When TiNi5Cu2 (I4/mmm) (+0.8% biaxial strain in the (001) plane) is calculated with GAM, the calculated energy gap is 0.00 eV.

When rhombohedral Zn4MgSSe4 (R3m) is calculated with MACE-MPA-0 (machine-learned potential), the formation energy is -0.83 eV per atom.

When Cr2InC (R3m) is calculated with rMS-RPBEl, the cell volume per atom is 12.4 Å³ per atom.

When tetragonal Hf2LaNaO6 (P4/mmm) is calculated with SevenNet-l3i5 (machine-learned potential), the formation energy is -3.26 eV per atom.